Simulation summary

r2SCAN+rVV10 run on Ge(111) with a full monolayer of H in on-top sites, band of the antisymmetric deformation of CH3 bonded to Si (6 modes per cell) at the reacting site after the step Ge-H* + SiMe3(NMe2) → Ge-SiMe3* + HNMe2, 1.2 nm² cell (remark: the product may have lower forms) finished: harmonic wavenumber of the lowest mode in the band = 1430 1/cm, highest harmonic frequency in the band = 1451 1/cm
transition-state theory on r2SCAN+rVV10 run on isolated Zr adatom on NH-terminated TiN(111) (1 ML NH on the sites of the next N layer) (remark: this method missed its lab check on barriers; the adatom is metastable, as it's lower once it enters or rearranges the surface; it has partly or wholly broken a bond of the surface; an idealized termination) finished: single-path hopping rate in the most favourable direction at 25 °C = 1.4e-10 s⁻¹, single-path hopping rate in the most favourable direction at 100 °C = 5e-06 s⁻¹, single-path hopping rate in the most favourable direction at 250 °C = 0.78 s⁻¹, single-path hopping rate in the most favourable direction at 400 °C = 600 s⁻¹
r2SCAN+rVV10 run on bare MgO(100), etch step COF2(g) → COF (on 1 Mg and 1 O) + F (on 2 Mg), with the surface's Mg-O parted (COF2 breaking its C-F bond), 1.41 nm² cell (remark: the product is barely a minimum; charges from the smooth valence density) finished: net Bader charge on the atoms originating from the gas, with the products adsorbed = -0.43 e
TASK run on N on O's site near the interface of amorphous SiO2 on amorphous InGaZnO4, 3.0 Å into the amorphous InGaZnO4 from interface 1, at a site bonded to 1 Ga + 1 In + 2 Zn (remark: one site in one model; a metastable level in HSE06; includes a wider rearrangement of the stack; not converged with the cell's size; its depth differs with its charge; the same calculation in HSE06 missed its lab check) finished: E_t − E_v (+1/0), a-InGaZnO4 = 1.26 eV
r2SCAN-D4//ωB97X-D3(BJ) run on gas-phase dissociative electron attachment e⁻ + Co(vtms)(CO)(NO) → Co(vtms)(NO)⁻ + CO, vtms: vinyltrimethylsilane (remark: not checked against measurements) finished: E_th (thermochemical, 0 K) = 1.14 eV
DFT (r2SCAN) run on O vacancy with added H near the amorphous HfO2/amorphous SiO2 interface, 2.7 Å into the amorphous HfO2 from interface 1 (remark: one site in one model; a metastable level in HSE06; the glass itself may hold the carrier; includes a wider rearrangement of the stack; the same calculation in HSE06 missed its lab check) finished: E_t − E_v (0/-1), a-HfO2 = 3.57 eV
HSE06 on r2SCAN+rVV10 geometries run on vacancy-compensated Ho-doped HfO2 in the antipolar Pbca structure, 12.5% Ho on cation sites, 3.12% V_O on O sites, stress-free, one quasi-random Hf28Ho4O62 cell (remark: not checked against measurements; 4f levels left out) finished: HOMO offset relative to the polar orthorhombic Pca2_1 phase, with levels aligned at the anions = -0.07 eV, E_CBM − E_CBM(polar Pca21 phase), aligned at the anions = -0.03 eV
DFT (r2SCAN) run on amorphous In-Ga-O with In:Ga = 3:1, O atom (bonded to 3 In; 2.38 Å from the defect) at interstitial H (charge -1; as H on metal; nearest metals In at 2.0 Å, In at 2.1 Å, In at 2.1 Å, In at 2.4 Å and In at 4.0 Å) (remark: not checked against measurements; a learned potential made the glass; usually not the lowest form at this charge; without the cell's charged background, about 0.2 eV higher per unit of positive charge; with the core hole its sign may differ) finished: ΔE_B(O 1s, initial state) with respect to the pristine-film O average = -0.21 eV, initial-state contribution to the O 1s binding energy shift, referenced to the same atom with no defect present = -0.24 eV
hybrid DFT (HSE06) run on near-interface interstitial O atom in the Al2O3-on-GaN(0001) stack, 3.8 Å into the amorphous Al2O3 from interface 1, the Ga face, (0001), of GaN against Al2O3, bonded to 2 Al + 1 O at charge 0, bonded to 3 Al at charge -2 (remark: one site in one model; a metastable level; this method missed its lab check; includes rebonding) finished: ε_vert(-1→-2) − E_VBM(GaN) = 3.37 eV, energy gained by relaxing the defect in charge state -2 from the geometry of charge state -1 = 2.68 eV, ΔQ between the relaxed geometries of charge states -1 and -2 = 7.4 amu^½ Å
DFT (r2SCAN) run on amorphous Ga-Zn-O with Ga:Zn = 5:1, O atom (bonded to 3 Ga and 1 Zn at 1.85 to 2.19 Å), defect-free, quenched sample 8 (remark: such values missed their lab check; a learned potential made the glass; the sign means little, as η is near 1) finished: C_Q (e²qQ/h) of ¹⁷O = 1.86 MHz, EFG tensor asymmetry = 0.93
RPBE run on nickel monoaluminide (space group Pm-3m, No. 221), in shear on (001) along [100], other stresses relaxed (remark: not checked against measurements; in r2SCAN an instability sets in before the peak) finished: γ_eng at τ_peak = 22.3 %
r2SCAN on HSE06 geometries run on HZO (space group Pc, No. 7), C_O-Sr_Hf, polar orthorhombic phase, Hf and Zr in alternate (001) planes, charge +1, spin 1/2, on the O site with 2 Hf and 2 Zr at a mean 2.19 Å, about C1 symmetry, nucleus: Zr with 6 O at 2.03 to 2.31 Å and 1 C at 2.28 Å, 2.28 Å from the atom with the most spin (remark: this charge is never the stable one; the isotropic part lacks core polarization; in a test radical the isotropic part was over 25% off the all-electron value) finished: axial hyperfine parameter b of ⁹¹Zr (defined by A∥ = a + 2b) = -11.8 MHz
HSE06-D3(BJ)//r2SCAN+rVV10 with a ωB97M-V cluster correction run on α-cristobalite SiO2(101) surface with 4.9 single silanol groups/nm², reaction O-Ti(C5H5)(NMe2)2* + H2O → O-Ti(C5H5)(NMe2)(OH)* + HNMe2 (co-reactant's ligand exchange; following O-H* + TiCp(NMe2)3 → O-Ti(C5H5)(NMe2)2* + HNMe2; the grafted Ti is bonded to one O of the surface), 1.63 nm² cell (remark: not checked against measurements) finished: adsorption energy prior to reaction (negative values indicate binding) = -0.76 eV, E(separated products) − E(separated reactants) = -0.55 eV, reaction energy ΔE from non-interacting reactants to adsorbed products, desorption not included = -0.45 eV, energy of desorption of the volatile reaction product = -0.10 eV
TASK on r2SCAN geometries run on Zn2SnO4 (P4122) with Ta on 25% of the Sn sites (3.1×10²¹ cm⁻³), periodic array of neutral dopants, at the undoped r2SCAN lattice, no spin-orbit coupling (remark: not checked against measurements; the band is ill-defined, so it's taken as rigid; the Fermi level is uncertain; dopant states pin the Fermi level, so the carrier count is an estimate) finished: Fermi energy E_F above the conduction-band minimum (CBM) = 1.490 eV
DFT-PBEsol run on perovskite SrZrO3 with 2 Sn for Zr in 8 formula units, one quasi-random cell, stress-free, space group P21/m, pseudocubic axes a ≤ b ≤ c, single domain at 0 K and fixed strain (remark: the same calculation in r2SCAN+rVV10 missed its lab check) finished: minimum eigenvalue of the total (electronic + ionic) dielectric tensor = 26.1, second-largest principal static dielectric constant = 29.8, static dielectric constant κ along the highest-permittivity principal axis = 32.9
PBEsol on HSE06 geometries run on rutile TiO2 (space group P42/mnm), Co on Ti's site, charge -1, spin 2, about D2h symmetry, nucleus: Co with 6 O at 1.97 to 2.01 Å, part of the defect and with the most spin (remark: the ground state is unsure) finished: Voronoi spin population of the atom = 2.853 electrons